{"compound": "tetragonal TiAl2Ge", "space_group": "No. 119", "method": "LDA", "volumetric mass density [g/cm3]": 4.90, "energy relative to the most stable decomposition products [meV per atom]": 11, "total DOS at the Fermi energy [per eV per atom]": 0.28}
{"compound": "monoclinic Mg8SbP3N12", "space_group": "No. 8", "method": "r2SCAN+rVV10", "modulus of elasticity in shear [GPa]": 80, "elastic modulus (E) [GPa]": 204}